Simulation summary

MACE-MPA-0 (machine-learned potential) run on GeAs2S2Te2 (space group I-4m2) finished: E_f = 0.1 eV/atom
DFT-PBE run on Cs₂BaZrS₄ (space group P3̄m1) finished: E_f = -1.3 eV/atom
PET-MAD-S 1.6 (machine-learned potential) run on SiC (space group Cm) finished: E_f = 0.0 eV/atom; vs measured: SiC (phase not stated): formation enthalpy = -15 kcal/mol (298 K)
SevenNet-l3i5 (machine-learned potential) run on ordered Sn₀.₂Ge₀.₈ (space group I4̄m2) finished: E_f = 0.0 eV/atom
WC run on LiAgB2H8 (space group P3m1) (remark: doubtful: it includes the strain energy of another functional's geometry) finished: E_f = -0.1 eV/atom
DFT (LDA) run on L10 MnAl finished: E_f = -0.2 eV/atom; vs measured: MnAl (phase not stated): formation enthalpy = -43.4 kJ/mol
DFT-r2SCAN run on TiNbCo₃Al₃ (space group R3̄m) finished: E_f = -0.2 eV/atom
PBE+U run on SrCa₃CrO₆ (space group C2/c) finished: E_f = -2.9 eV/atom
MACE-MPA-0 (machine-learned potential) run on Cu₂PbSnS₅ (space group P3m1) (remark: doubtful: it includes the strain energy of another functional's geometry) finished: E_f = -0.2 eV/atom
DFT-r2SCAN run on Pb₂MgH₆ (space group I4/mmm) finished: E_f = 0.3 eV/atom
DFT (LDA) run on ordered ZrNiGe₀.₅Si₀.₅ (space group Pmn2₁) finished: E_f = -0.9 eV/atom
PBE+D3(BJ) run on ordered W₀.₅Mo₀.₅PCl (space group P6̄m2) finished: E_f = 0.0 eV/atom
rev-vdW-DF2 run on MgRuAs2 (space group R3m) finished: E_f = 0.1 eV/atom
PBE+D3(BJ) run on ordered Mg₀.₈Cd₀.₂S (space group R3m) finished: E_f = -1.3 eV/atom
DFT (LDA) run on V₄P₂O (space group P6̄m2) (remark: doubtful: it includes the strain energy of another functional's geometry) finished: E_f = -1.0 eV/atom
DFT-r2SCAN run on GeSiCSn (space group P3m1) (remark: doubtful: it includes the strain energy of another functional's geometry) finished: E_f = 0.5 eV/atom
DFT-PBEsol run on MnAs (space group Pnma) finished: E_f = -0.3 eV/atom; vs measured: MnAs (NiAs type, P63/mmc): formation enthalpy = -57.7 kJ/mol (298 K)
WC run on ScAg₂ (space group I4/mmm) (remark: doubtful: it includes the strain energy of another functional's geometry) finished: E_f = -0.3 eV/atom
PBE+U run on CuCrF5 (space group Pnma) finished: E_f = -2.5 eV/atom
PW91 run on Mn₂Ir₃Au₃ (space group P4̄m2) (remark: doubtful: it includes the strain energy of another functional's geometry) finished: E_f = 0.1 eV/atom
DFT-PBEsol run on Ca₂LaSiP (space group P4mm) finished: E_f = -0.4 eV/atom
DFT-r2SCAN run on LaTe₂I₂, nanosheet finished: E_f = -1.3 eV/atom
DFT-PBE run on SnGe₂O₆ (space group C2), C2 ordering, 33% unlike pairs finished: E_f = -1.5 eV/atom
DFT-PBEsol run on TiCuBi (space group P6₃/mmc) finished: E_f = 0.1 eV/atom
DFT-PBE run on Lu₃Pt₂CoBi₃ (space group Imm2) finished: E_f = -0.7 eV/atom
MACE-MPA-0 (machine-learned potential) run on MoReSe₄ (space group P6̄m2) (remark: doubtful: it includes the strain energy of another functional's geometry) finished: E_f = -0.4 eV/atom
DFT-PBEsol run on MnCr₂O₄ (space group F4̄3m) finished: E_f = -1.8 eV/atom
PBE+D3(BJ) run on GaAlSe₃ (space group R3̄) (remark: doubtful: it includes the strain energy of another functional's geometry) finished: E_f = -0.6 eV/atom
MACE-MPA-0 (machine-learned potential) run on CuPH₄ (space group Cmmm) (remark: doubtful: it includes the strain energy of another functional's geometry) finished: E_f = 0.4 eV/atom
MACE-MPA-0 (machine-learned potential) run on Zr3MoTi4Si8 (space group Pmm2) finished: E_f = -0.5 eV/atom
MACE-MPA-0 (machine-learned potential) run on NbVMn (space group Imma) finished: E_f = -0.2 eV/atom
PBE+D3(BJ) run on PbCdSSe (space group P3m1) finished: E_f = -0.4 eV/atom